Simulation summary

At the r2SCAN+rVV10 level, tetragonal LiAlO₂ (space group P4/nmm) shows a wavenumber of the softest optical phonon of 188 1/cm, an ω_max(Γ) with LO–TO splitting of 981 1/cm and a total width Δω of the hyperbolic spectral ranges of 474 1/cm.

According to r2SCAN+rVV10, orthorhombic SrPbI₄ (space group Pmc2₁) has a wavenumber of the softest optical phonon of 17 1/cm and a maximum vibrational wavenumber of 141 1/cm.

According to r2SCAN+rVV10, hexagonal PrScCl₆ (space group P6̄) has a wavenumber of the softest optical phonon of 84 1/cm, a frequency of the softest polar mode of 84 1/cm and a negative-permittivity bandwidth in the 30–330 cm⁻¹ range of 55 1/cm.

According to r2SCAN+rVV10, tetragonal CuGaI₄ (space group I4̄) has a wavenumber of the softest optical phonon of 45 1/cm, an ω_max(Γ) with LO–TO splitting of 226 1/cm and a frequency of Cu vibrating in phase with its periodic images of 115 1/cm.

According to r2SCAN+rVV10, hexagonal KPb₂SbTe₄ (space group P6₃/mmc) has a wavenumber of the softest optical phonon of 15 1/cm and an ω_max(Γ) with LO–TO splitting of 158 1/cm.

At the r2SCAN+rVV10 level, monoclinic TlNbOCl₄ (space group C2) shows a wavenumber of the softest optical phonon of 30 1/cm and an ω_max(Γ) with LO–TO splitting of 824 1/cm.

At the r2SCAN+rVV10 level, PbSb2O6 (space group P-31m) shows a wavenumber of the softest optical phonon of 79 1/cm, a frequency of the softest polar mode of 79 1/cm and a negative-permittivity bandwidth in the 30–330 cm⁻¹ range of 13 1/cm.

According to r2SCAN+rVV10, monoclinic MgBe₂Cl₆ (space group C2/c) has a wavenumber of the softest optical phonon of 78 1/cm, an ω_max(Γ) with LO–TO splitting of 645 1/cm, a total width Δω of the hyperbolic spectral ranges of 280 1/cm and a frequency of the softest polar mode of 131 1/cm.

At the r2SCAN+D4 level, monoclinic ZrCl₄ (space group P2/c) shows a wavenumber of the softest optical phonon of 42 1/cm, an ω_max(Γ) with LO–TO splitting of 433 1/cm, a total width Δω of the hyperbolic spectral ranges of 159 1/cm and a frequency of the softest polar mode of 51 1/cm.

At the r2SCAN+rVV10 level, hydrophilite (CaCl₂) shows a wavenumber of the softest optical phonon of 61 1/cm and a maximum vibrational wavenumber of 325 1/cm.

According to r2SCAN+rVV10, orthorhombic V₂O₅ (space group Pmmn) has a wavenumber of the softest optical phonon of 64 1/cm and an ω_max(Γ) with LO–TO splitting of 1104 1/cm.

At the r2SCAN+rVV10 level, Na2TlBi (space group Fm-3m) shows a wavenumber of the softest optical phonon of 26 1/cm, an ω_max(Γ) with LO–TO splitting of 159 1/cm and a frequency of Tl vibrating in phase with its periodic images of 38 1/cm.

At the r2SCAN+rVV10 level, rhombohedral NaScTe₂ (space group R3̄m) shows a wavenumber of the softest optical phonon of 95 1/cm and an ω_max(Γ) with LO–TO splitting of 258 1/cm.

At the r2SCAN+rVV10 level, rhombohedral TlAsTe₂ (space group R3̄m) shows a wavenumber of the softest optical phonon of 37 1/cm and an ω_max(Γ) with LO–TO splitting of 174 1/cm.

At the r2SCAN+rVV10 level, PdSiSe (space group P213) shows a wavenumber of the softest optical phonon of 116 1/cm and an ω_max(Γ) with LO–TO splitting of 372 1/cm.

At the r2SCAN+rVV10 level, orthorhombic KScCl₄ (space group Cmcm) shows a wavenumber of the softest optical phonon of 50 1/cm and an ω_max(Γ) with LO–TO splitting of 412 1/cm.

According to r2SCAN+rVV10, triclinic Ge₃Br₄Cl₂ (space group P1̄) has a wavenumber of the softest optical phonon of 30 1/cm and an ω_max(Γ) with LO–TO splitting of 278 1/cm.

At the r2SCAN+rVV10 level, CsTlF2 (space group Fm-3m) shows a wavenumber of the softest optical phonon of 40 1/cm and a negative-permittivity bandwidth in the 30–330 cm⁻¹ range of 177 1/cm.

At the r2SCAN+rVV10 level, Y2SiO4(CN2) (space group P-1) shows a wavenumber of the softest optical phonon of 92 1/cm, an ω_max(Γ) with LO–TO splitting of 2162 1/cm, a total width Δω of the hyperbolic spectral ranges of 567 1/cm and a frequency of the softest polar mode of 109 1/cm.

At the r2SCAN+rVV10 level, WMoO6 (space group P21) shows a wavenumber of the softest optical phonon of 72 1/cm and an ω_max(Γ) with LO–TO splitting of 1051 1/cm.

At the r2SCAN+rVV10 level, tetragonal K₄Cu₁₂Se₁₁ (space group I4̄2m) shows a wavenumber of the softest optical phonon of 37 1/cm, a maximum phonon frequency ω_max at the Gamma point (no NAC) of 289 1/cm and a frequency of K vibrating in phase with its periodic images of 74 1/cm.

According to r2SCAN+rVV10, rhombohedral GeSe has a wavenumber of the softest optical phonon of 110 1/cm and an ω_max(Γ) with LO–TO splitting of 202 1/cm.

At the r2SCAN+rVV10 level, PdPtP4 (space group P21/c) shows a wavenumber of the softest optical phonon of 61 1/cm and an ω_max(Γ) with LO–TO splitting of 516 1/cm.

At the r2SCAN+rVV10 level, trigonal KTiIO₆ (space group P312) shows a wavenumber of the softest optical phonon of 97 1/cm, an ω_max(Γ) with LO–TO splitting of 747 1/cm and a total width Δω of the hyperbolic spectral ranges of 320 1/cm.

At the r2SCAN+rVV10 level, monoclinic Ba₂ZrTiS₆ (space group P2₁/c) shows a wavenumber of the softest optical phonon of -45 1/cm and an ω_max(Γ) with LO–TO splitting of 428 1/cm.

According to r2SCAN+rVV10, monoclinic Ra₂LaI₂Br₅ (space group P2₁/m) has a wavenumber of the softest optical phonon of 19 1/cm and a maximum vibrational wavenumber of 152 1/cm.

At the r2SCAN+rVV10 level, triclinic Al(SCN)S (space group P1̄) shows a wavenumber of the softest optical phonon of 30 1/cm, an ω_max(Γ) with LO–TO splitting of 2235 1/cm, a total width Δω of the hyperbolic spectral ranges of 293 1/cm and a frequency of the softest polar mode of 30 1/cm.

According to r2SCAN+rVV10, tetragonal KAuSe₂ (space group P4/mbm) has a wavenumber of the softest optical phonon of 24 1/cm, an ω_max(Γ) with LO–TO splitting of 243 1/cm and a frequency of K vibrating in phase with its periodic images of 106 1/cm.

At the r2SCAN+rVV10 level, Sc(SCN)S (space group P21/m) shows a wavenumber of the softest optical phonon of -12 1/cm and an ω_max(Γ) with LO–TO splitting of 2001 1/cm.

At the r2SCAN+rVV10 level, trigonal K₃Nb₃O₆(BO₃)₂ (space group P31m) shows a wavenumber of the softest optical phonon of 80 1/cm, an ω_max(Γ) with LO–TO splitting of 1416 1/cm, a total width Δω of the hyperbolic spectral ranges of 509 1/cm and a frequency of the softest polar mode of 80 1/cm.

According to r2SCAN+rVV10, tetragonal Cs₂CaCl₄ (space group I4/mmm) has a wavenumber of the softest optical phonon of 41 1/cm and a maximum vibrational wavenumber of 331 1/cm.

At the r2SCAN+rVV10 level, YBi2O4Cl (space group P4/mmm) shows a wavenumber of the softest optical phonon of 59 1/cm, an ω_max(Γ) with LO–TO splitting of 560 1/cm and a total width Δω of the hyperbolic spectral ranges of 241 1/cm.